Computed values

Tl3InNp2S6 (C2/m), recoil-free γ-ray resonance absorption by neptunium-237 | r2SCAN+rVV10 | Np IS vs. NpAl2 20 mm/s
Rb2Cu2NpTe4 (C2/m), 237Np Mössbauer spectrum | r2SCAN+rVV10 | Np IS vs. NpAl2 9 mm/s
LiTlNpCl6 (P-31c), recoil-free γ-ray resonance absorption by neptunium-237 | r²SCAN | Np IS vs. NpAl2 -5 mm/s
K3LaNp2Te6 (C2/m), recoil-free γ-ray resonance absorption by neptunium-237 | r2SCAN+rVV10 | Np IS vs. NpAl2 24 mm/s